DFT results

W3Se4 (P6_3/m, #176), lattice parameters set to Nb3Se4 values by PBEsol -> elastic tensor component C44 49.57 GPa, ν (Hill average) 0.284, polycrystalline longitudinal sound velocity 3.020 km/s, transverse sound velocity v_t of the polycrystalline aggregate 1.659 km/s, Debye temperature from elastic constants 199.0 K
VPd6In (P4/mmm) by MACE-MPA-0 (machine-learned potential) -> elastic tensor component C44 83.90 GPa, ν (Hill average) 0.312, polycrystalline longitudinal sound velocity 4.787 km/s, transverse sound velocity v_t of the polycrystalline aggregate 2.501 km/s, Debye temperature from elastic constants 332.7 K
Ta3Au2 (I4/mmm) by EAM (force field) (remark: doubtful: it relaxed to a cell whose proportions differ from the given one's by over 8%) -> elastic tensor component C44 65.05 GPa, ν (Hill average) 0.375, polycrystalline longitudinal sound velocity 3.564 km/s, transverse sound velocity v_t of the polycrystalline aggregate 1.595 km/s, Debye temperature from elastic constants 203.5 K
YFe2C2 (I4/mmm, #139), lattice parameters set to LaFe2C2 values by PET-OMat-S (machine-learned potential) -> elastic tensor component C44 17.27 GPa, ν (Hill average) 0.285, polycrystalline longitudinal sound velocity 5.115 km/s, transverse sound velocity v_t of the polycrystalline aggregate 2.804 km/s, Debye temperature from elastic constants 402.2 K